r2SCAN run on Ga2IrRh4Ni (P4/mmm), recoil-free γ-ray resonance absorption by iridium-193 finished: Ir Mössbauer ΔEQ = -1.17 mm/s, EFG tensor eigenvalue Vzz for Ir = -7.56 ×10²¹ V/m², quadrupole asymmetry parameter for iridium = 0.00
r²SCAN+rVV10 run on Sr4ZnGa (P4/mmm) finished: EFG tensor eigenvalue Vzz for Zn = -0.02 ×10²¹ V/m², EFG tensor eigenvalue Vzz for Ga = -3.74 ×10²¹ V/m², quadrupole asymmetry parameter for gallium = 0.00, modulus of the gallium nuclear quadrupole coupling e²Qq/h = 15.4 MHz, highest Ga NQR frequency = 7.72 MHz
r²SCAN+rVV10 with HSE06 band edges run on As(0001)/single-layer Bi2Te3 contact (remark: this method failed a lab check: a barrier's change between two contacts, against spectra) finished: electron injection barrier = -0.721 eV, hole injection barrier = 1.158 eV
r2SCAN run on Pt3Ir2Ti4 (C2/m) finished: EFG tensor eigenvalue Vzz for Ir = 13.1 ×10²¹ V/m², quadrupole asymmetry parameter for iridium = 0.46, modulus of the iridium nuclear quadrupole coupling e²Qq/h = 259 MHz, highest Ir NQR frequency = 134 MHz
r2SCAN run on SnV3 (Pm-3n) (remark: The state that began with all its spins parallel has lost its moments, and lies 55 meV per spin above this order in r2SCAN, which is far less than parallel spins do in the model. So its spins don't follow the model, and none of these values can be relied on) finished: antiferromagnetic ordering temperature = 209 K
r2SCAN run on CaLaO4B (Pnma), at 300 K finished: median relaxation time of heat-carrying phonons along the highest-κ direction = 2.2 ps
r²SCAN with HSE06 band edges run on delafossite silver aluminate (R-3m), Ti-on-Al substitution, in equilibrium with the phases into which the crystal would decompose (remark: further charges may be stable) finished: formation energy in the +1 charge state with the Fermi level at the valence band maximum = -0.51 eV, formation energy in the 0 charge state with the Fermi level at the valence band maximum = 1.67 eV
r2SCAN run on MgZrAu2Zn2 (P-3m1) finished: EFG tensor eigenvalue Vzz for Au = 31.1 ×10²¹ V/m², quadrupole asymmetry parameter for gold = 0.00, modulus of the gold nuclear quadrupole coupling e²Qq/h = 412 MHz, highest Au NQR frequency = 206 MHz
DD-RSH-CAM run on sulvanite VCu3S4 (P-43m), H at an interstitial site finished: (1+/0) defect level above the top of the valence band = 0.27 eV
r²SCAN with HSE06 band edges run on LiHo3Ge2O8F2 (C2/c), O on F's site, in the growth that favours it most finished: defect formation enthalpy with the Fermi energy at midgap = 0.45 eV
r2SCAN run on IrMo2Ti8 (C2/m), recoil-free γ-ray resonance absorption by iridium-193 finished: Ir Mössbauer ΔEQ = 0.88 mm/s, EFG tensor eigenvalue Vzz for Ir = 5.57 ×10²¹ V/m², quadrupole asymmetry parameter for iridium = 0.41
r²SCAN with HSE06 band edges run on strontium gallate (SrGa2O4) (P2_1), vanadium-on-Ga substitution, site 2a at 0.22 0.67 0.72 (remark: further charges may be stable) finished: (2+/1+) defect level above the top of the valence band = 2.66 eV, (2+/1+) defect level below the bottom of the conduction band = 2.15 eV, (1+/0) defect level above the top of the valence band = 3.83 eV, (1+/0) defect level below the bottom of the conduction band = 0.97 eV
r2SCAN run on Y3Pd7Au2 (R-3m) finished: EFG tensor eigenvalue Vzz for Au = -23.8 ×10²¹ V/m², quadrupole asymmetry parameter for gold = 0.00, modulus of the gold nuclear quadrupole coupling e²Qq/h = 314 MHz, highest Au NQR frequency = 157 MHz
r²SCAN+rVV10 run on monoclinic B4C(010) grown on monoclinic As2Te3(100) finished: ideal work of separation = 1.04 J/m2, interfacial dipole = 0.47 eV
r²SCAN+rVV10 run on Y7BBr12 (R-3) finished: volume magnetization μ0M = 0.00 T
r2SCAN run on Al3FeY2 (R-3m) finished: spin polarisation at the Fermi level = -7 %
HSE06 with spin–orbit coupling run on In0.1875Al0.8125N/AlN on AlN(0001) (remark: this method failed a lab check: barrier for holes) finished: valence band offset Ev(In0.1875Al0.8125N) − Ev(AlN) = 0.426 eV
r2SCAN run on Au2Ag5Pd2 (P-1), recoil-free γ-ray resonance absorption by gold-197 finished: Au Mössbauer ΔEQ = 0.36 mm/s, EFG tensor eigenvalue Vzz for Au = 3.28 ×10²¹ V/m², quadrupole asymmetry parameter for gold = 0.44
r2SCAN run on WSrON2 (Pca2_1) finished: rms displacement u_rms of Sr along [100] at T = 298 K = 0.078 Å, RMS atomic displacement (Sr, b axis, 298 K) = 0.079 Å, rms displacement of Sr along c at 298 K = 0.086 Å, rms displacement u_rms of W along [100] at T = 298 K = 0.052 Å, RMS atomic displacement (W, b axis, 298 K) = 0.053 Å, rms displacement of W along c at 298 K = 0.060 Å
r2SCAN run on AuAg2PtBa8 (P2/m), recoil-free γ-ray resonance absorption by gold-197 finished: Au Mössbauer ΔEQ = 0.42 mm/s, EFG tensor eigenvalue Vzz for Au = 3.47 ×10²¹ V/m², quadrupole asymmetry parameter for gold = 0.92
r2SCAN run on Ni8Pt2Sb (C2/m) finished: EFG tensor eigenvalue Vzz for Pt = 3.80 ×10²¹ V/m², quadrupole asymmetry parameter for platinum = 0.67
r²SCAN with HSE06 band edges run on La2Sn5 contact to Ge(100) (remark: this method failed its lab check) finished: electron injection barrier = 0.38 eV, hole injection barrier = 0.28 eV
r2SCAN run on Ti0.8Al0.2O1.9/single-layer MoSe2 insulator-semiconductor interface (remark: a learned potential made the glass; this method failed its lab check) finished: density ρ of the insulating film = 3.165 g/cc, ε∞ of the gate dielectric = 4.156
r2SCAN run on Mn3SeI7 (P3m1) finished: Curie point temperature = 369 K, mean-field ordering temperature = 420 K, θCW = 420 K, bandwidth of the spin-wave dispersion = 79 meV, spin stiffness D = 558 meV Å², micromagnetic exchange constant = 7.6 pJ/m
r2SCAN run on LaPd8Au4 (I4/mmm) finished: modulus of the gold nuclear quadrupole coupling e²Qq/h = 160 MHz, highest Au NQR frequency = 86.7 MHz
r2SCAN run on Sc6PtGa5 (Cmmm) finished: EFG tensor eigenvalue Vzz for Pt = -4.36 ×10²¹ V/m², quadrupole asymmetry parameter for platinum = 0.04
r²SCAN+U run on FeCoY2O6 (C2/m) finished: CBM effective mass = 1.20 m_0
r²SCAN+rVV10 with HSE06 band edges run on cubic antiperovskite K3AuO(100) with a δ-Ni2Si(100) overlayer (remark: this method failed a lab check: a barrier's change between two metals on one substrate) finished: electron injection barrier = 0.00 eV, hole injection barrier = 1.41 eV
r²SCAN+U run on CoV3O8 (P1) finished: electron DOS effective mass = 3.9 m_0, conduction band effective density of states Nc at 300 K = 2e+20 cm⁻³, splitting between the lowest CB and the next like-spin CB = 0.09 eV, exchange splitting between the conduction band minima of the two spin channels = 0.22 eV, valence-band hole effective mass = 4.9 m_0, hole DOS mass mdh = 5.9 m_0
r²SCAN with spin–orbit coupling run on Pd6Ni2Co (Fmmm) finished: MAE per unit volume = 0.060 MJ/m³, magnetocrystalline energy = 0.015 meV per magnetic atom
r2SCAN run on Ca2MnRhO6 (C2/m) finished: spin stiffness D = 224 meV Å², micromagnetic exchange constant = 3.3 pJ/m
r2SCAN run on GaAuSc2 (P4/mmm), recoil-free γ-ray resonance absorption by gold-197 finished: Au Mössbauer ΔEQ = 0.17 mm/s, EFG tensor eigenvalue Vzz for Au = 1.58 ×10²¹ V/m², quadrupole asymmetry parameter for gold = 0.00